crystal  symmetry  system  method  result
Tl5Hg2Te5  C2/m  -  r2SCAN+rVV10  formation energy per atom -0.2 eV per atom
Ba5Nb3O13  P63/m  -  HSE  calculated energy gap 3.5 eV
Th2PbC(10-10) slab  P63/mmc  -  r²SCAN  surface energy 1.0 J m-2
Zr3Pd4Ge4  Immm  -  GGA-PBEsol  mean atomic volume 17 A^3/atom
CdBeTe2  I-42d  temperature: 300  r²SCAN  lattice thermal conductivity along [001] at 300 K obtained by solving the BTE with r2SCAN force constants 5.86 W/(m·K); r2SCAN isotope effect P = (κ_pure − κ_nat)/κ_nat on the lattice thermal conductivity at 300 K 2.69 %
WTeSe  P-3m1  -  r2SCAN+D4  lattice contribution to the thermal conductivity at 300 K, maximized over direction (Boltzmann equation, r2SCAN functional) 32.97 W/(m·K)
Th2Se3  Pnma  -  r2SCAN, with independent particles  optical constant k of the film at 365 nm 0.91; real part of the film's complex refractive index at 365 nm 3.33
Er2CuSe  Cmcm  -  r²SCAN  density ρ 9.01 g/cc; energy relative to the most stable decomposition products 11 meV atom⁻¹; DOS at the Fermi level 0.46 per eV per atom